Computed values

With GGA-PBEsol, we obtain for Hg2Mg3S4Se in R3m a V/N of 24 Å³/atom.
With r2SCAN-L, we obtain for SrPtH4 in Immm (shear strain of +1.12% between the [001] and [100] directions) a m_e* of 0.31 m_0.
With MACE-MPA-0 (machine-learned potential), we obtain for Li2C2N2TeSe in P3m1 a ΔE_f of -0.2 eV/atom.
Calculations on VGe in P2_13 with r2SCAN+SOC yield a DOS within ~0.2 eV of E_F of 0.489 states/eV per atom.